With PBEsol, we obtain for cubic YAlF$_{6}$ (#225) a lowest optical phonon at the zone centre (negative if imaginary) of 16.08 cm⁻¹.

Calculations on Ir3In (Pm-3m) (on the lattice of Pt3In) with optB86b-vdW yield a lowest optical phonon at the zone centre (negative if imaginary) of 76.30 cm⁻¹.

Calculations on InAl3P2SbAs (Amm2) (at 6 GPa) with PET-MAD-S 1.6 (machine-learned potential) yield a lowest optical phonon at the zone centre (negative if imaginary) of 26.19 cm⁻¹.

Calculations on CaYSe2 (P4/mmm) with PBEsol yield a lowest optical phonon at the zone centre (negative if imaginary) of 84.71 cm⁻¹, a resistivity from phonons at 300 K (in the basal plane) of 22.00 μΩ cm, a resistivity from phonons at 300 K (along c) of 18.01 μΩ cm, an electron-phonon coupling constant λ of 0.322 and an electrons' mean free path at 300 K of 9.407 nm.

With HSE06, we obtain for MnNiCu2 (I-4m2) a lowest optical phonon at the zone centre (negative if imaginary) of 165.3 cm⁻¹.

With SevenNet-0 (machine-learned potential), we obtain for ZrTaRu2 (P4/mmm) a lowest optical phonon at the zone centre (negative if imaginary) of 59.79 cm⁻¹.

Calculations on La2Ni3Ga (P-6m2) with PBEsol yield a lowest optical phonon at the zone centre (negative if imaginary) of 65.55 cm⁻¹, a resistivity from phonons at 300 K (in the basal plane) of 45.86 μΩ cm, a resistivity from phonons at 300 K (along c) of 74.53 μΩ cm, an electron-phonon coupling constant λ of 0.550 and an electrons' mean free path at 300 K of 4.163 nm.

Calculations on orthorhombic Al$_{2}$In$_{2}$PAsSb$_{2}$ (#42) with r2SCAN yield a lowest optical phonon at the zone centre (negative if imaginary) of 63.83 cm⁻¹.

With PET-OMat-S (machine-learned potential), we obtain for tetragonal CsRbLi$_{2}$Se$_{2}$ (#99) a lowest optical phonon at the zone centre (negative if imaginary) of 59.18 cm⁻¹.

With PBEsol, we obtain for Mg2La2Ag3AuIn2 (C2) (on the lattice of Mg2La2Ag3AuAl2) a lowest optical phonon at the zone centre (negative if imaginary) of 34.93 cm⁻¹.

With r2SCAN, we obtain for B2 CoAl (#221) (under +3.6% shear between [110] and [001]) a lowest optical phonon at the zone centre (negative if imaginary) of 322.7 cm⁻¹.

With r2SCAN, we obtain for orthorhombic MgZn$_{2}$Te$_{3}$ (#36) a lowest optical phonon at the zone centre (negative if imaginary) of 36.53 cm⁻¹, a mean lattice thermal conductivity at 300 K of 9.547 W/(m K) and a mean lattice thermal conductivity at 300 K with a single isotope of each element of 9.843 W/(m K).